Computed values

[DFT-HSE06] PbZnS₂ (space group Pmn2₁, No. 31), under 1 GPa pressure: mean atomic volume = 25.9 Å^3/atom
[DFT (LDA)] BaMgInSn₂ (space group I4̄m2, No. 119): mean atomic volume = 28.6 Å^3/atom